Computed values

crystal  symmetry  system  method  remark  result
wurtzite GaN  P63mc  Mg on Ga's site next to interstitial Li, charge 0, atom: Li with 3 N at 1.94 to 2.00 Å, 1 Mg at 2.30 Å and 5 Ga at 2.32 to 2.46 Å, part of the defect  r2SCAN ΔSCF  such values missed their lab check, which had only other elements  core-level Li 1s binding-energy shift (relative to Li on Ga's site at charge -2) 3.51 eV; initial-state part of the Li 1s shift (relative to Li on Ga's site at charge -2) 3.95 eV; final-state (screening) part of the Li 1s shift (relative to Li on Ga's site at charge -2) -0.44 eV
baddeleyite-type HfO2  -  Sn–Sn defect pair (Sn_Hf–Sn_Hf), charge -2  DFT-r2SCAN  such values missed their lab check  initial-state O 1s binding-energy shift from the perfect crystal (one atom 0.9 Å from the defect's centre) -0.38 eV; initial-state O 1s binding-energy shift from the perfect crystal (one atom 2.2 Å from the defect's centre) -0.22 eV; initial-state O 1s binding-energy shift from the perfect crystal (one atom 2.4 Å from the defect's centre) -0.14 eV; initial-state O 1s binding-energy shift from the perfect crystal (one atom 2.7 Å from the defect's centre) -0.80 eV; initial-state O 1s binding-energy shift from the perfect crystal (one atom 3.1 Å from the defect's centre, the lower in value of 2 sorts there) -0.67 eV; initial-state O 1s binding-energy shift from the perfect crystal (one atom 3.1 Å from the defect's centre, the higher in value of 2 sorts there) -0.21 eV
α-cristobalite SiO2(101) with 4.9 × 10¹⁴ F atoms per cm²  -  ligand transfer F* + CH3OH → OCH3* + HF, which hands OCH3 to a top Si atom (originally bonded to 3 O and 1 F), 1.63 nm² cell  transition-state theory on r2SCAN+rVV10  this method missed its lab check on barriers  log10 of the rate of crossing the barrier in s⁻¹ (from the gas at 1 Torr, per free site, 150 °C) -7.3; log10 of the rate of crossing the barrier in s⁻¹ (from the gas at 1 Torr, per free site, 250 °C) -5.7; log10 of the rate of crossing the barrier in s⁻¹ (from the gas at 1 Torr, per free site, 350 °C) -4.6; log10 of the rate constant of crossing the barrier in s⁻¹ (from the adsorbed state, 150 °C) -1.3; log10 of the rate constant of crossing the barrier in s⁻¹ (from the adsorbed state, 250 °C) 1.1; log10 of the rate constant of crossing the barrier in s⁻¹ (from the adsorbed state, 350 °C) 2.8
layered hexagonal GaN alloyed with Mg and Zr (8.33% and 8.33% of the cation sublattice, respectively), flat layers imposed  -  clamped to the wurtzite phase's (0001) plane at 0% biaxial strain, one quasi-random Ga40Mg4Zr4N48 cell  r2SCAN+rVV10  not checked against measurements  lattice constant a 3.232 Å; lattice constant c 4.970 Å
polar orthorhombic (Pca21) Hf0.25Zr0.75O2 with Al on 12.5% of the cation sites and compensating vacancies on 3.12% of the O sites  -  stress-free, one quasi-random Zr21Hf7Al4O62 cell  DFT-PBEsol  not checked against measurements; a more distorted form of the stress-free polar phase is lower  lattice constant a 5.222 Å; lattice constant b 5.010 Å; lattice constant c 5.055 Å
amorphous In-Zn-O with In:Zn = 1:2  -  Zn atom (bonded to 4 O; to 5 O without the defect; 3.59 Å from the defect) at an O vacancy (charge +2; the missing O was bonded to 2 In and 2 Zn; nearest metals In at 2.4 Å, In at 2.4 Å, Zn at 2.5 Å, Zn at 2.5 Å and Zn at 2.8 Å)  HSE06 on r2SCAN geometries  such values missed their lab check; a learned potential made the glass; includes a lasting rearrangement of the glass  quadrupole coupling C_Q of ⁶⁷Zn 16.0 MHz
amorphous In-Ga-Zn-O (In:Ga:Zn = 1:2:1)  -  O atom (bonded to 1 In, 1 Ga and 2 Zn at 1.88 to 2.48 Å), defect-free, quenched sample 6  LAK on r2SCAN geometries  such values missed their lab check; a learned potential made the glass; the sign means little, as η is near 1  quadrupole coupling C_Q of ¹⁷O 1.71 MHz
protolysis WO2Cl2 + CH3CH(CH3)OH → WO2(CH3CH(CH3)O)Cl + HCl (gas phase)  -  -  ωB97M-V//ωB97X-D3(BJ)  -  Eckart tunneling factor at the highest transition state (100 °C) 1.4; Eckart tunneling factor at the highest transition state (200 °C) 1.2; Eckart tunneling factor at the highest transition state (300 °C) 1.2; Eckart tunneling factor at the highest transition state (400 °C) 1.1
a single Cu adatom at a close-packed step of Au(100)  -  -  DFT-PBEsol  the same calculation in r2SCAN+rVV10 missed its lab check on metal adatoms  adsorption energy at the step's foot, from the free atom (negative if bound) -3.736 eV
amorphous In-Zn-O with In:Zn = 2:1  -  O atom (of a hydroxyl; neighbours Zn at 2.10 Å (which has 4 O), In at 2.15 Å (5 O), In at 2.23 Å (5 O); H at 1.016 and 2.27 Å; 1.02 Å from the defect) at two interstitial H from a split H2 (charge 0; as one H on metal and a hydroxyl; the metals nearest to either H are Zn at 1.8 Å, In at 2.0 Å, Zn at 2.5 Å, In at 2.6 Å and In at 2.6 Å)  DFT-r2SCAN  not checked against measurements; a learned potential made the glass; with the core hole its sign may differ  initial-state O 1s binding-energy shift (relative to its element's mean in the defect-free film) 1.57 eV; initial-state O 1s binding-energy shift (relative to the same atom without the defect) 1.46 eV
monoclinic ZrO2  P2_1/c  Si–Ca defect pair (Si_Zr–Ca_Zr), charge -1, spin 1/2, about C1 symmetry, nucleus: O with 1 O at 2.13 Å and 3 Zr at 2.18 to 2.26 Å, with the most spin  r2SCAN on HSE06 geometries  this charge is never the stable one; in a test radical the isotropic part was over 25% off the all-electron value  isotropic ¹⁷O hyperfine coupling a -105 MHz; axial ¹⁷O hyperfine coupling b (A∥ = a + 2b) -98.0 MHz
Ge4SeS3  P-1  I on the S site (I_S), an ordered alloy, on the 2i site with 3 Ge neighbours at a mean 2.43 Å  r2SCAN+rVV10 with HSE06 band edges  a further charge may be stable; this method missed its lab check  highest stable charge 1 e; lowest stable charge 0.00 e
amorphous InGaZnO4 slab bearing 6.9 OH per square nanometer of surface  -  band of the symmetric Si-Cl stretch of Cl bonded to Si (mixed with the skeletal bend at Si bonded to Cl, two O and Si; one mode per cell) at the reacting site after the step O-H* + O-Si(SiCl3)Cl2* → (O)2Si(SiCl3)Cl* + HCl (earlier: Si2Cl6 binds at O-H and loses Cl as HCl; SiCl3 = trichlorosilyl), 1.2 nm² cell  DFT-PBEsol  one small patch, and a learned potential made the glass; another conformer than in r2SCAN+rVV10; the product may have lower forms  mean length of the stretching bonds 2.052 Å
gaseous GeCl3(O2CH)  -  name: trichloro(formato)germane  binary-encounter-Bethe (BEB) theory on G0W0 levels//ωB97X-D3(BJ)  not checked against measurements  total electron-impact ionization cross section at 100 eV 16.8 Å²; total electron-impact ionization cross section at 200 eV 13.5 Å²; total electron-impact ionization cross section at 500 eV 7.93 Å²; total electron-impact ionization cross section at 1000 eV 4.81 Å²
amorphous In-Ga-Zn-O (In:Ga:Zn = 3:2:1)  -  Ga atom (bonded to 4 O; 2.56 Å from the defect) at interstitial H (charge -1; as a hydroxyl; nearest metals Ga at 2.3 Å, Ga at 2.6 Å, Zn at 2.6 Å, Ga at 2.7 Å and In at 2.9 Å)  DFT-r2SCAN  not checked against measurements; a learned potential made the glass; it may ionize in a larger cell; metals trap two of the electrons, and in HSE06 such forms are almost never as stable as charge +1; without the cell's charged background, about 0.2 eV higher per unit of positive charge; with the core hole its sign may differ  initial-state Ga 1s binding-energy shift (relative to its element's mean in the defect-free film) 0.48 eV; initial-state Ga 1s binding-energy shift (relative to the same atom without the defect) 0.23 eV
clean InAs(110) surface  -  C atom (in C2H5Zn; bonded to 3 H and C) of the adsorbed product of the step ZnEt2 → ZnEt* + Et*, coverage 0.64 per nm²  r2SCAN on r2SCAN+rVV10 geometries  the product may have lower forms  Bader charge of C (ground state) 0.07 e; Bader charge of C (with the core hole, counting its charge) -1.07 e; adsorbate's gain of Bader electrons with the core hole (which overstates the charge transfer) 0.24
amorphous In-Ga-Zn-O (In:Ga:Zn = 10:1:1)  -  Ga atom (bonded to 4 O; 2.87 Å from the defect) at interstitial H (charge -1; as H on metal; nearest metals In at 1.9 Å, In at 2.2 Å, Ga at 2.9 Å, Zn at 2.9 Å and In at 3.1 Å)  LAK on r2SCAN geometries  such values missed their lab check; a learned potential made the glass; usually not the lowest form at this charge  quadrupole coupling C_Q of ⁷¹Ga -17.3 MHz
Si  -  Cl interstitial defect (Cl_i), charge 0, spin 1/2, about C2 symmetry  PBEsol on HSE06 geometries  the cell is far too small for this state; sensitive to the k-mesh  net spin on all the Cl atoms 0.01 electrons; net spin on all the Si atoms 0.99 electrons
gaseous MoF5(SMe)  -  name: pentafluoro(methanethiolato)molybdenum  G0W0@ωB97X-D3(BJ)//ωB97X-D3(BJ)  not checked against measurements  binding energy of occupied level 19 (counted from the highest, with levels of like energy grouped) 21.5 eV; binding energy of occupied level 20 (counted from the highest, with levels of like energy grouped) 25.4 eV; binding energy of occupied level 21 (counted from the highest, with levels of like energy grouped) 35.9 eV; binding energy of occupied level 22 (counted from the highest, with levels of like energy grouped) 36.8 eV
ZnO  -  Al–Ag defect pair (Al_Zn–Ag_Zn), charge +1, C1 symmetry  RPBE at r2SCAN's lattice  -  mean distance from Al to 4 O neighbours (for the defect's Al) 1.786 Å
4H-SiC  P63mc  Cl on C's site next to Sc on Si's site, 4H polytype, charge +1, spin 1/2, on the quasi-cubic site of C and the quasi-cubic site of Si, about Cs symmetry, nucleus: Sc with 4 C at 2.06 to 2.36 Å and 1 Cl at 2.49 Å, part of the defect, 4.11 Å from the atom with the most spin  DFT-HSE06  -  net spin on the atom (in its Voronoi cell) 0.002 electrons; net d spin on the atom (in its PAW sphere) 0.002 electrons
EtOH adsorbed on zinc-blende ZnS(110), with one H2S for each top Zn, a third of them split into SH and H  -  coverage 0.82 per nm², intact  HSE06-D3//r2SCAN+rVV10  not checked against measurements  adsorption energy (negative if bound) -0.56 eV
monoclinic Ga2O3  -  Be–Be defect pair (Be_Ga–Be_Ga), charge -1, spin 1/2, on the Ga site with 4 O at a mean 1.84 Å and the Ga site with 4 O at a mean 1.84 Å, about Cs symmetry, nucleus: Ga with 6 O at 1.92 to 2.12 Å, 2.12 Å from the atom with the most spin  DFT-HSE06  the isotropic part lacks core polarization  isotropic ⁶⁹Ga hyperfine coupling a -46.1 MHz; axial ⁶⁹Ga hyperfine coupling b (A∥ = a + 2b) -0.99 MHz
Zn7MgSe8  F-43m  Pd interstitial defect (Pd_i), an ordered alloy, with the pure elements as reservoirs  DFT-HSE06  a lower state may be missing; a hybrid suits this metal reservoir poorly; not checked against measurements  formation energy with Fermi level in mid gap 1.15 eV; most stable charge with Fermi level in mid gap 0.00 e; formation energy with Fermi level at valence band top (charge +1) 0.33 eV; formation energy with Fermi level at valence band top (charge 0) 1.15 eV
Cd-doped GaP (F-43m, 7.7×10²⁰ cm⁻³, 3.12% of Ga sites substituted)  -  periodic array of neutral dopants, at the undoped r2SCAN lattice, no spin-orbit coupling  DFT-r2SCAN  not checked against measurements  Fermi level below the valence band edge (undoped host with as many holes in rigid bands) 0.216 eV; density of states at the Fermi level (undoped host with as many holes in rigid bands) 5.5e+21 per eV per cm³
TiN  Fm-3m  W randomly substituted for Ti, 2.9 per 100 lattice sites, or 6% of the Ti sites  r2SCAN on PBEsol geometries  -  rough share of the projected density of states at the Fermi level (on Ti) 83 %; rough share of the projected density of states at the Fermi level (on N) 11 %; rough share of the projected density of states at the Fermi level (on W) 5 %
hexagonal La2O3  P-3m1  Y on La's site next to a vacancy of O, charge +1, spin 1/2, on the O site with 6 La at a mean 2.73 Å, about Cs symmetry, nucleus: La with 7 O at 2.35 to 2.75 Å, 3.82 Å from the atom with the most spin  PBEsol on HSE06 geometries  -  net spin on the atom (in its Voronoi cell) 0.001 electrons
single Cu adatom at an A step (with a square microfacet) of Re(0001)  -  -  transition-state theory on RPBE with r2SCAN+rVV10's prefactor  the same calculation in r2SCAN+rVV10 missed its lab check on barriers  rate per path of hopping along the step's foot (25 °C) 5200 s⁻¹; rate per path of hopping along the step's foot (100 °C) 350000 s⁻¹; rate per path of hopping along the step's foot (250 °C) 4.2e+07 s⁻¹; rate per path of hopping along the step's foot (400 °C) 6e+08 s⁻¹
(2×2)-O/Ru(0001), 0.25 ML in hcp hollow sites  -  band of the Al-C stretch of CH3 bonded to Al (mixed with the rock of CH3 bonded to Al; one mode per cell) at the reacting site after the step AlMe3 → AlMe2* + Me*, 1.0 nm² cell  r2SCAN+rVV10  the product may have lower forms  mean length of the stretching bonds 1.944 Å; Cartesian force constant between the bond's two atoms (along the bond) 12.4 eV/Å²; share of the named motion in the band 41 %
NiSi2  Fm-3m  Ag migration by the vacancy mechanism, on Si's site, paired with a vacancy of Si  optB86b-vdW on r2SCAN geometries  the same calculation in r2SCAN missed its lab check; an upper bound  activation energy of diffusion at a fixed vacancy concentration 1.37 eV
cluster of 2 Mg atoms on a 1L h-BN sheet  -  lowest form found, unreacted with the surface  HSE06+D3(BJ)//r2SCAN+rVV10  the same calculation in r2SCAN+rVV10 missed its lab check  binding energy per atom against isolated adatoms (positive if bound) 0.09 eV; energy to detach one atom as an isolated adatom 0.17 eV; binding energy per atom against free atoms (positive if bound) 0.35 eV
SiH3SiH2SiH2 on Ni/Si-terminated NiSi(111) in the presence of preadsorbed chlorine (6.9 × 10¹⁴ atoms/cm²)  -  1.16 nm² cell  RPBE//rev-vdW-DF2  the same calculation in rev-vdW-DF2 missed its lab check on clean surfaces  formation energy (against SiH4(g) and H2(g)) 0.65 eV; change in adsorption energy from the clean surface (positive if weaker) 0.77 eV